{"formula": "tetragonal K₂CuCl₄", "sg": "P4/mmm, No. 123", "case": "at the lattice parameters of K₂PdCl₄", "xc": "PBEsol", "largest spin moment on one atom [μB]": 0.466}
{"formula": "Li3Co3OF7", "sg": "Cm", "xc": "r2SCAN", "largest spin moment on one atom [μB]": 2.720}
{"formula": "monoclinic Cu₃Mn₂VO₆", "sg": "Cm, No. 8", "xc": "r2SCAN", "largest spin moment on one atom [μB]": 3.850}
{"formula": "CaCo2Si3", "sg": "P6/mmm", "xc": "PBE", "largest spin moment on one atom [μB]": 0.000}
{"formula": "orthorhombic MnZn₂Te₃", "sg": "Imm2, No. 44", "xc": "PBE", "remark": "not the ground state", "largest spin moment on one atom [μB]": 4.233, "hole mass (harmonic mean over directions) [m_e]": 0.187}
{"formula": "orthorhombic GdMnGe₂", "sg": "Immm, No. 71", "xc": "PBE+U", "largest spin moment on one atom [μB]": 6.960}
{"formula": "orthorhombic MnHfO₂Br₂", "sg": "Cmm2, No. 35", "xc": "LDA+U", "largest spin moment on one atom [μB]": 4.179}
{"formula": "monoclinic K₂Ta₄Cr₂O₁₃", "sg": "C2/m, No. 12", "xc": "PBE+U", "largest spin moment on one atom [μB]": 3.730}
{"formula": "tetragonal Eu₄Rh₃Ga₁₆", "sg": "P4/mmm, No. 123", "xc": "PBE+U", "largest spin moment on one atom [μB]": 6.680}
{"formula": "tetragonal IrMn", "sg": "P4/mmm, No. 123", "xc": "PBE", "remark": "doubtful", "largest spin moment on one atom [μB]": 1.175}
{"formula": "Cs2Mn2O3", "sg": "P21/c", "xc": "r2SCAN", "largest spin moment on one atom [μB]": 4.400}
{"formula": "orthorhombic Li₂ScFeF₇", "sg": "Imma, No. 74", "xc": "r2SCAN", "largest spin moment on one atom [μB]": 3.690}
{"formula": "VOBr", "case": "sheet, on the lattice of TiOBr", "xc": "PBEsol", "remark": "doubtful", "largest spin moment on one atom [μB]": 1.529}
{"formula": "CoF2", "case": "sheet", "xc": "r2SCAN", "largest spin moment on one atom [μB]": 2.756}
{"formula": "ScCuCo2S4", "sg": "P4/mmm", "xc": "PBE", "remark": "doubtful", "largest spin moment on one atom [μB]": 0.531}
{"formula": "monoclinic TiNbI₈", "sg": "C2, No. 5", "xc": "HSE06", "largest spin moment on one atom [μB]": 0.794}
{"formula": "La2FeAlO6", "sg": "Fm-3m", "case": "at 5 GPa", "xc": "PBEsol+U", "largest spin moment on one atom [μB]": 3.886}
{"formula": "orthorhombic Ca₂Cr₂O₅", "sg": "Pbam, No. 55", "case": "under biaxial strain of -1% in the (001) plane", "xc": "HSE06", "remark": "not the ground state", "largest spin moment on one atom [μB]": 2.830}
{"formula": "tetragonal ZnMnO₃", "sg": "I4/mcm, No. 140", "xc": "PBE", "largest spin moment on one atom [μB]": 2.095}
{"formula": "ZrCrNi2B2", "sg": "P-62m", "xc": "PBE", "largest spin moment on one atom [μB]": 1.210}
{"formula": "Nb2NiC2", "sg": "P4/mbm", "xc": "PBE", "largest spin moment on one atom [μB]": 0.000}
{"formula": "V3GeSe8", "case": "sheet, +2.4% biaxial strain in its plane", "xc": "PBE", "largest spin moment on one atom [μB]": 0.898, "energy relative to the unstrained cell [meV/atom]": 8.702, "mean in-plane stress, positive in tension [N/m]": 1.601}
{"formula": "hexagonal CsFeGeO₄", "sg": "P6₃, No. 173", "xc": "r2SCAN", "largest spin moment on one atom [μB]": 4.030}
{"formula": "hexagonal SrNi₂Ga₉", "sg": "P6/mmm, No. 191", "xc": "PBE", "largest spin moment on one atom [μB]": 0.000}